Formula & Space group & Method & Result \\
\hline
CoMn2S3 & I-42d, #122 & r2SCAN+U+rVV10 & maximum magnetic moment on an individual atom 4.26 μB; spontaneous magnetization 0.19 T; E(lowest non-FM order) − E(FM) -129 meV per magnetic atom \\
TiNi & P31m, #157 & DFT (r2SCAN) & maximum magnetic moment on an individual atom 0.37 μB; spontaneous magnetization 0.17 T; absolute spin polarisation at the Fermi level 28 %; E(lowest non-FM order) − E(FM) 22 meV per magnetic atom \\
MnHfTi4N5 & P4/nmm, #129 & DFT (r2SCAN) & maximum magnetic moment on an individual atom 2.89 μB; spontaneous magnetization 0.00 T; absolute spin polarisation at the Fermi level 0.00 %; E(lowest non-FM order) − E(FM) -43 meV per magnetic atom \\
V3Mn2Si3 & P6_3/mcm, #193 & DFT (r2SCAN) & maximum magnetic moment on an individual atom 2.10 μB; spontaneous magnetization 0.00 T; absolute spin polarisation at the Fermi level 0.00 %; E(lowest non-FM order) − E(FM) -9 meV per magnetic atom \\
NiPdF4 & Pnc2, #30 & r2SCAN+U & maximum magnetic moment on an individual atom 1.73 μB; spontaneous magnetization 0.00 T; E(lowest non-FM order) − E(FM) -43 meV per magnetic atom \\
LiMnTe2 & I-42d, #122 & DFT (r2SCAN) & maximum magnetic moment on an individual atom 4.08 μB; spontaneous magnetization 0.38 T; absolute spin polarisation at the Fermi level 100 %; E(lowest non-FM order) − E(FM) 89.2 meV per magnetic atom \\
Fe6AlGe & P4/mmm & DFT (r2SCAN) & maximum magnetic moment on an individual atom 2.65 μB; spontaneous magnetization 1.77 T; absolute spin polarisation at the Fermi level 26 %; E(lowest non-FM order) − E(FM) 115 meV per magnetic atom \\
Ru3O4 & P2_1/c, #14 & DFT (r2SCAN) & maximum magnetic moment on an individual atom 0.74 μB; spontaneous magnetization 0.00 T; absolute spin polarisation at the Fermi level 0.00 % \\